Calculations on wurtzite GaN with Zn on 4.17% of the cation sites and Zr on 4.17% of the cation sites (stress-free, one quasi-random Ga44Zn2Zr2N48 cell, uniform polarization reversal through the layered hexagonal structure) with DFT-PBEsol (remark: the same calculation in r2SCAN+rVV10 missed its lab check; real films switch at far lower fields) yield an intrinsic coercive field from the path's steepest slope (forward) of 34.3 MV/cm and an intrinsic coercive field from the path's steepest slope (backward) of 33.6 MV/cm.

With DFT-PBEsol, we obtain for polar orthorhombic (Pca21) HfO2 with Zr on 50% of the cation sites, with the dopants filling adjacent cation planes in turn, normal to the polar phase's c axis (stress-free, Hf16Zr16O64 cell, uniform polarization reversal through the tetragonal structure) (remark: the same calculation in r2SCAN+rVV10 missed its lab check; real films switch at far lower fields) an intrinsic coercive field from the path's steepest slope (forward) of 14.2 MV/cm and an intrinsic coercive field from the path's steepest slope (backward) of 14.1 MV/cm.